First-principles data

AlMn in Pm-3m, Li<sub>Mn</sub>, substitution level 1/16 by r2SCAN meta-GGA => density of states N(E) averaged over approximately E<sub>F</sub> ± 0.4 eV 0.483 states/eV per atom, spin polarisation in the vicinity of the Fermi level -35.98 %, net spin magnetization integrated over the cell 48.4 μ_B, largest local magnetic moment (spin contribution) 3.398 μ_B
AlCu<sub>2</sub> in I4<sub>1</sub>/amd, (001) facet, thickness t = 11.1 Å by DFT (PBEsol) => γ<sub>surf</sub> 1.62 J m-2
CsCuK<sub>4</sub>O<sub>2</sub>Se in P4/mmm by HSE06 hybrid DFT => computed widest band gap in the vicinity of the Fermi level 2.546 eV, computed energy separation between the highest filled and lowest empty states 2.546 eV
Al<sub>4</sub>Cr, (101)-cut slab, approximately 12 Å in thickness, {215}-oriented in the parent tetragonal frame, indium in place of the outermost aluminum by DFT (PBEsol) (remark: doubtful) => net magnetization 0.23 Bohr magnetons per atom
TaCrAlC in P-6m2, (11-20) surface, 6.0 Å film by DFT (PBEsol) => γ<sub>surf</sub> 2.91 J m-2
Fe8Co6MnNi in Fmmm by MACE-MPA-0 (machine-learned potential) => B<sub>0</sub> 188 GPa
MoSe<sub>3</sub>SnTe in P3m1, Sb<sub>Te</sub>, substitution level 1/4 by rVV10 => density of states N(E) averaged over approximately E<sub>F</sub> ± 0.4 eV 0.385 states/eV per atom
CoMn in Pm-3m by r2SCAN meta-GGA => volume 11.5 Å³/atom